Calculated properties

| crystal | space group | system | method | remark | formation energy for E$_{F}$ in the middle of the band gap [eV] | equilibrium charge state for a mid-gap Fermi level [e] | formation energy at the VBM for charge state +1 [eV] | formation energy at the VBM for charge state 0 [eV] |
|---|---|---|---|---|---|---|---|---|
| Al$_{4}$Sb$_{3}$As | P$\bar{4}$3m | substitutional Zr on the Al site (Zr$_{\mathrm{Al}}$), an ordered alloy, with the pure elements as reservoirs | hybrid DFT (HSE06) | a hybrid suits this metal reservoir poorly; not checked against measurements | 1.04 | 1 | 0.32 | 1.18 |